DFT results

When BaZnSbTe4 (P2_1/c, #14) is calculated with r2SCAN, the net magnetic moment μ is 0.0 Bohr magnetons per atom.